AgMnO2 in C2/m; r²SCAN+U; theoretical density: 6.42 g/cm3; energy relative to competing phases: -13 meV per atom
Zr2InC MAX phase in P63/mmc; r²SCAN; total magnetic moment per atom: 0.00 μB per atom
LiBa2AuSb2 in Pmmn; r²SCAN+rVV10; total magnetic moment per atom: 0.00 μB per atom
NaYGeO4 in Cmcm; GGA-PBE; heat of formation: -2.41 eV atom⁻¹
K2NiPdCl6 in Fm-3m; r²SCAN+U+rVV10; total magnetic moment per atom: 0.00 μB per atom
CaCd(SeO3)2 in P21/c; r²SCAN; V/N: 15.1 Å³ per atom
AgCuCl2 in R3m; r²SCAN+rVV10; V/N: 20.2 Å³ per atom
PbCl2-type lanthanum oxyhydride; GGA-PBE; total magnetic moment per atom: 0.00 μB per atom
Ba2Ca2Fe4O9 in I4/mmm; r²SCAN; energy relative to competing phases: 41 meV per atom
CuMn2O5(OH) in Pmn2_1; r²SCAN+rVV10; heat of formation: -1.54 eV atom⁻¹
Li2ZnGe3 in P6_3mc; GGA-PBE; total magnetic moment per atom: 0.00 μB per atom
Pr2Mn2O7 in Fd-3m; r²SCAN+U; V/N: 12.2 Å³ per atom
Ba3Cu2Cd4Ge6 in I4/mmm; r²SCAN; total magnetic moment per atom: 0.00 μB per atom
LaScTe3 in Pnma; BEEF-vdW; heat of formation: -1.42 eV atom⁻¹
MnZrV2O8 in C2/m; r²SCAN+U; total magnetic moment per atom: 0.00 μB per atom
Os4Be2Si3 in Cmmm; DFT-LDA; computed band gap: 0.00 eV